{"compound": "Si₂Cl₆ adsorbate on θ-TaN(0001) with 100% NH occupancy of the next N layer sites", "system": "adsorbed without dissociation, 1.12/nm²", "method": "r2SCAN+rVV10", "remark": "an idealized termination", "closest nonbonded contact between adsorbate Cl and surface H [Å]": 2.71, "largest change in Si-Si bond length on adsorption [Å]": 0.028, "largest change in silicon-chlorine bond length on adsorption [Å]": 0.003}